Compound & Space group & Case & Method & Result \\
\hline
ordered Ba0.75Sr0.25O & #160 & - & r²SCAN0 & computed bandgap 4.4 eV \\
DyScTe & #129 & (001) surface plane & RPBE & ΔE_O (RPBE) -2.093 eV; RPBE-calculated adsorption energy E_ads for OOH 1.57 eV; RPBE adsorption energy difference ΔE_O − ΔE_OOH -3.67 eV \\
Cd4SeS3 & P-43m & - & r2SCAN & compression modulus 58 GPa \\
NiGaSn & F-43m & - & r2SCAN & mass per unit volume 7.94 g/cc; E_hull (compound itself excluded from the hull) 44 meV atom⁻¹; cohesive energy of the solid 3.80 eV per atom; density of states at the Fermi level 0.32 per eV per atom \\